Calculated properties

crystal	symmetry	method	mean density of states in a window of roughly ±0.4 eV centred on E_F [states/eV per atom]
Nb3MoN4	#187	TM	0.339